DFT results

PBEsol predicts that Beᵢ diffusion in diamond (C) (path: the lowest for long-range travel, charge +2) (remark: the same calculation in r2SCAN missed its lab check) has a lowest principal value of the elastic dipole difference, saddle point minus orientation-averaged ground state (positive = expansive) of -4.4 eV, a middle principal value of the elastic dipole difference between the transition state and the orientational average of the ground state, positive for expansion of 7.6 eV and a max. principal value of the migration dipole tensor, transition state minus orientational average of the ground state (> 0 for expansion) of 7.6 eV.
harmonic transition-state theory on RPBE//rev-vdW-DF2 predicts that the reaction CCHCHCHC* → CCHCHCC* + H* on Al/Sc-terminated Al3Sc(111) (remark: a much lower path may exist) has a log₁₀ of the forward rate constant kf (s⁻¹) at 200 °C of 0.1, a log₁₀ of the forward rate constant kf (s⁻¹) at 300 °C of 2.4, a log₁₀ of the forward rate constant kf (s⁻¹) at 400 °C of 4.0 and a log10 of the backward rate constant in site⁻¹ s⁻¹ at 300 °C and unit coverages of 5.0.
dielectric-dependent range-separated hybrid r2SCAN gives V_Mo–V_Te divacancy in free-standing monolayer 2H-MoTe₂ a most positive stable charge state of 1 e and a minimum stable charge state of -2 e.
scalar-relativistic CCSD(T) predicts that an isolated pair of neutral Kr and I atoms (lowest electronic state found, classical scattering by the repulsive part of the potential, by centre-of-mass energy) (remark: not checked against measurements) has a σm at 100 eV of 5.70 Å², a σm at 300 eV of 3.44 Å², a σm at 1000 eV of 1.85 Å² and a σm at 3000 eV of 0.966 Å².
r2SCAN predicts that an ordered alloy formed by replacing 1 out of every 16 Si atoms with Se in Si (Fd3̄m) (neutral Si15Se cell of symmetry F-43m, in shear on (111) along [11-2], other stresses relaxed) has a strain energy at 37.6% shear strain of 218.4 meV per atom, a strain energy at 38.5% shear strain of 226.0 meV per atom and a strain energy at 39.4% shear strain of 233.5 meV per atom.
rev-vdW-DF2 predicts that the reaction CH3C(C)OH* → CH2C(C)OH* + H* on Cu(111) has a dTS(C-H), breaking bond of 1.85 angstrom, a ν_imag of the transition state (magnitude, slab frozen) of 851 cm^-1, a q_ads(TS), net Bader charge of -0.65 e and a zero-point energy correction to the forward activation energy of -0.21 eV.
r2SCAN predicts that a Ga atom (with a share of the trapped electrons; neighbours O at 1.90, 1.91 and 2.09 Å; nearest metal Ga at 2.54 Å; 1.79 Å from the defect) at an O vacancy holding one H (charge -1; as H on metal; the missing O was bonded to 2 Ga and 1 Zn; nearest metals Ga at 1.2 Å, Ga at 1.8 Å, Zn at 2.5 Å, Ga at 3.3 Å and Ga at 3.3 Å) in amorphous Ga-Zn mixed oxide with a molar Ga-to-Zn ratio of 5:1 (remark: such values missed their lab check; a learned potential made the glass; metals trap two of the electrons, and in HSE06 such forms are almost never as stable as charge +1) has a ⁷¹Ga quadrupole coupling constant (C_Q) of -31.5 MHz and an electric-field-gradient (EFG) asymmetry η of 0.74.
HSE06 predicts that the point defect Oᵢ in monoclinic As₂Se₃ (remark: a lower state may be missing; this method missed its lab check) has a charge-state transition level (0/-2) referenced to the VBM of 1.55 eV and a charge-state transition level (0/-2) under the CBM of 0.51 eV.